clean (0001) facet of Ru, reaction [C5H14NSi]* + Hf(OiPr)4 → OiPr* + [C5H14NSi]Hf(OiPr)3* (Hf(OiPr)4 = tetraisopropoxohafnium) at a full inhibitor layer of (dimethylamino)trimethylsilane (bound by SiMe3(NMe2) → SiC5H14N* + ½ H2; 1.9 per nm²), 1.57 nm² cell / optB88-vdW//r²SCAN+rVV10 (remark: not checked against measurements) / ΔE, separated reactants → adsorbed products: 0.09 eV
clean (110) facet of Mo, reaction MoO2Cl2 → MoO2Cl* + Cl* at a full inhibitor layer of ethanethiol (bound by EtSH → C2H5S* + ½ H2; 5.9 per nm²), less one molecule per cell,, 1.54 nm² cell / r²SCAN+rVV10 (remark: not checked against measurements) / ΔE, separated reactants → adsorbed products: -3.74 eV
reaction C6H6* → cyclo[CCHCHCHCHCH]* + H* on N/Ti-terminated TiN(100) / optB88-vdW//rev-vdW-DF2 (remark: not checked against measurements) / Δ_rE for separately adsorbed species: 1.07 eV
SiC (4H polytype, (0001) surface, one OH bound to each top Si), reaction OH* + BuSH → SBu* + H2O (BuSH = butanethiol), 0.98 nm² cell / optB88-vdW//r²SCAN+rVV10 (remark: not checked against measurements; on the hexagonally stacked one of this polytype's two terraces) / ΔE, separated reactants → adsorbed products: 0.43 eV / ΔE, separated reactants → separated products: 0.78 eV / desorption energy of the gaseous by-product: 0.34 eV
CH3N(CH)CH3* → CH3N(CH)CH2* + H* on Ir(111) / optB88-vdW//rev-vdW-DF2 (remark: not checked against measurements) / Δ_rE for separately adsorbed species: -0.07 eV
Ni(PF3)4* fragmentation step giving Ni(PF3)3* + PF3* on a NiAl(110) slab with an Al/Ni mixed termination / r²SCAN+rVV10//rev-vdW-DF2 (remark: this method puts whole depositions too far uphill) / Δ_rE for separately adsorbed species: -1.48 eV
CHNH* dissociation to CH* + NH* on Si-terminated TiSi2 (C54) (111) / RPBE//rev-vdW-DF2 (remark: not checked against measurements) / Δ_rE for separately adsorbed species: -0.23 eV
Co(PF2)(PF3)* fragmentation step giving Co(PF3)* + PF2* on a CoAl(110) slab with an Al/Co mixed termination / RPBE//rev-vdW-DF2 (remark: this method puts whole depositions too far uphill) / Δ_rE for separately adsorbed species: 0.10 eV
SiO2 (amorphous, ordinary density, from bond switching), reaction Si-O + NH3 → Si-NH2 + H-O of one molecule with one Si-O bond, lowest found in a search over such bonds / PBE0-D3(BJ) on r²SCAN+rVV10 geometries (remark: the same calculation in r2SCAN+rVV10 missed its lab check on reaction energies; the glass is a bond-switching model) / E(product) − E(empty glass) − E(free molecule): -0.46 eV
AlH3Br_ads → AlH2Br_ads + H_ads on aluminum-terminated Al3Ti(110) / rev-vdW-DF2 (remark: this method puts whole depositions too far uphill) / Δ_rE for separately adsorbed species: -0.10 eV
W(110) with 3.5×10¹⁴ cm⁻² Br adsorbed on the terrace, etch step *WBr3 + *Br → WBr4(g) (the W is an adatom, and takes Br from the terrace), 1.13 nm² cell / rev-vdW-DF2//r²SCAN+rVV10 (remark: not checked against measurements; its electronic state is in doubt; the initial surface has a lower form; the open-shell product is less sure) / ΔE_r for forming the separated products: 6.10 eV
the reaction TaCl5* + Si* → TaCl4* + SiCl* on Si-terminated TaSi2(10-12) / rev-vdW-DF2 (remark: this method puts whole depositions too far uphill) / Δ_rE for separately adsorbed species: -0.32 eV
amorphous MoO3 with 4.1 OH per nm² (a model of molybdenum's native oxide), reaction [C4H9S]* + MoO2Cl2 → Cl* + [C4H9S]MoO2Cl at a full inhibitor layer of butanethiol (bound by BuSH + OH* → C4H9S* + H2O; 4.1 per nm²), less one molecule per cell,, 1.46 nm² cell / HSE06-D3(BJ)//r²SCAN+rVV10 (remark: not checked against measurements; in the adsorbed product the ligand only bridges to the surface; one patch of a glass that a learned potential made) / ΔE, separated reactants → adsorbed products: 0.17 eV
amorphous SiCN:H with a hydrogen content of 39 at.% (simulation cell Si36N22C28H54), reaction Si-C + H2 → Si-H + H-C of one molecule with one Si-C bond, at one 1.95 Å bond picked for a low transition state, with the attacked Si bonded to 2 N and 2 C, and the leaving C to 1 H and 3 Si at angles of 85°, 108° and 122° to the bond / r²SCAN+rVV10 (remark: this method missed its lab check on reaction energies; the glass is a bond-switching model) / E(product) − E(empty glass) − E(free molecule): -0.50 eV
decomposition of adsorbed CH3CO to adsorbed CH3 and adsorbed CO on the Ni(111) surface / rev-vdW-DF2 (remark: not checked against measurements) / Δ_rE for separately adsorbed species: -0.69 eV
the reaction AlH(CH3)2Br* + TaBr4* → Ta(CH3)Br4* + AlH(CH3)Br* on Al-terminated Al3Ta(110) / r²SCAN+rVV10//rev-vdW-DF2 (remark: this method puts whole depositions too far uphill) / Δ_rE for separately adsorbed species: 0.30 eV
CH2CHCC* → CHCHCC* + H* on Cu(111) / rev-vdW-DF2 (remark: not checked against measurements) / Δ_rE for separately adsorbed species: 0.53 eV
splitting of adsorbed SiBrCl2 into adsorbed SiCl2 and one bromine adatom on the silicon-terminated (10-11) plane of hexagonal MoSi2 / r²SCAN+rVV10//rev-vdW-DF2 (remark: not checked against measurements; the surface itself rearranges) / Δ_rE for separately adsorbed species: -1.09 eV
RuF5* + AlCl3* → AlCl3F* + RuF4* on RuAl(100) (Al termination) / RPBE//rev-vdW-DF2 (remark: this method puts whole depositions too far uphill) / Δ_rE for separately adsorbed species: -1.99 eV
the reaction SiCl* + H* → HCl* + Si* on Si-terminated NiSi2(111) / r²SCAN+rVV10//rev-vdW-DF2 (remark: not checked against measurements) / Δ_rE for separately adsorbed species: 1.04 eV
RhCl(CO)* dissociation into RhCl* and CO* on O-precovered Rh(111) (7.9 O/nm²), 1.01 nm² cell / r²SCAN+rVV10//rev-vdW-DF2 (remark: this method puts whole depositions too far uphill; the layer rearranges into a higher form than its reference, and a lower one may exist; the search may have missed a lower arrangement of the layer; the slab's lower magnetic state isn't used) / Δ_rE for separately adsorbed species: 0.35 eV
CHNH* dissociation to CH* and NH* on the Si termination of ZrSi2(021) (c < a < b setting) / rev-vdW-DF2 (remark: not checked against measurements) / Δ_rE for separately adsorbed species: -1.28 eV
the reaction SiH3I* → SiH3* + I* on Si-terminated MnP-type RhSi(011) (axes b < a < c) / r²SCAN+rVV10//rev-vdW-DF2 (remark: not checked against measurements; a pose with a barely broken bond is lower) / Δ_rE for separately adsorbed species: -1.10 eV
a-Si3N4 with an areal density of 4.3 per nm² for NH2 and 4.3 per nm² for NH, reaction N-H* + MoO2(acac)2 → N-MoO2(acac)* + Hacac (MoO2(acac)2 = bis(acetylacetonato)dioxomolybdenum) at a full inhibitor layer of acetic acid (bound by AcOH + NH2* → C2H3O2* + NH3; 4.3 per nm²), 1.16 nm² cell / rev-vdW-DF2//r²SCAN+rVV10 (remark: not checked against measurements; its edge-sharing tetrahedra may be unusually reactive; one patch of a glass that a learned potential made; the slab has a lower form) / ΔE, separated reactants → adsorbed products: 0.26 eV / ΔE, separated reactants → separated products: 0.10 eV
dissociation of adsorbed AlI4 into adsorbed AlI3 and I on the Al/Sc-terminated Al3Sc(111) surface / RPBE//rev-vdW-DF2 (remark: this method puts whole depositions too far uphill) / Δ_rE for separately adsorbed species: -0.82 eV
reaction Al(CH3CH(CH2)CH3)2(EtCp)* → Al(CH3CH(CH2)CH3)(EtCp)* + CH3CH(CH2)CH3* on Al/Ir-terminated IrAl(110) / r²SCAN+rVV10//rev-vdW-DF2 (remark: this method puts whole depositions too far uphill) / Δ_rE for separately adsorbed species: -0.41 eV
amorphous TiO2 with 4.1 OH per nm², reaction O-[C3H9Si]* + Hf(NMe2)4 → O-Hf(NMe2)3* + [C3H9Si]NMe2 (Hf(NMe2)4 = tetrakis(dimethylamido)hafnium) at a full inhibitor layer of (dimethylamino)trimethylsilane (bound by SiMe3(NMe2) + H* → SiC3H9* + C2H7N; 3.4 per nm²), less one molecule per cell,, 1.46 nm² cell / rev-vdW-DF2//r²SCAN+rVV10 (remark: not checked against measurements; one patch of a glass that a learned potential made) / ΔE, separated reactants → adsorbed products: -0.20 eV / ΔE, separated reactants → separated products: -0.37 eV
a-Zr2Al2O7, reaction Zr-O + H2O → Zr-OH + H-O of one molecule with one Zr-O bond, at one 2.28 Å bond picked as typical, with the attacked Zr bonded to 8 O, and the leaving O to 2 Al and 2 Zr at angles of 99°, 102° and 135° to the bond / rev-vdW-DF2 on r²SCAN+rVV10 geometries (remark: the same calculation in r2SCAN+rVV10 missed its lab check on reaction energies; a learned potential made the glass; other bonds change too; the search is unsure in glasses with a metal; the attacked bond doesn't fully break) / E(product) − E(empty glass) − E(free molecule): 1.77 eV
non-crystalline SiC hydrogenated to 42 at.% H (cell formula Si40C44H60), reaction Si-H + H2O → Si-OH + H2 of one molecule with one Si-H bond, at one 1.48 Å bond picked as typical, with the attacked Si bonded to H at 1.48, C at 1.85, C at 1.87 and C at 1.89 Å, and the leaving H to 1 Si / r²SCAN+rVV10 (remark: this method missed its lab check on reaction energies; the glass is a bond-switching model) / energy of reaction (referenced to the free gas and pristine glass, with the byproduct desorbed to the gas phase, negative when favorable): -0.90 eV
decomposition of adsorbed OCCHCO to adsorbed CHCO and adsorbed CO on the Co(0001) surface / rev-vdW-DF2 (remark: not checked against measurements) / Δ_rE for separately adsorbed species: -0.78 eV
CH3NH* decomposition to CH2NH* + H* over Mo/N-terminated β-Mo2N(001) / r²SCAN+rVV10//rev-vdW-DF2 (remark: not checked against measurements) / Δ_rE for separately adsorbed species: -0.38 eV
dissociation of adsorbed SiCl2CH2CHCH2 into adsorbed SiClCH2CHCH2 and Cl on the Ni/Si-terminated NiSi(111) surface / r²SCAN+rVV10//rev-vdW-DF2 (remark: not checked against measurements; the surface itself rearranges) / Δ_rE for separately adsorbed species: -0.68 eV